theta-Al2Cu by vdW-DF2 → E_form -0.13 eV atom⁻¹; vs measured: formation enthalpy = -9.75 kcal/mol, or -0.141 eV/atom (298 K)